DFT results

formula; case; theory; highest harmonic wavenumber [cm-1]
dication [Hf(C2H4NO2)(OH)(H2O)4]²⁺ in water; "pentagonal bipyramidal, singlet, ligand bound by 1 O on N and 1 carbonyl O, protonated at amide N; ligand, in any protonation state: acetohydroxamate"; B3LYP-D4/C-PCM with no outer waters; 3904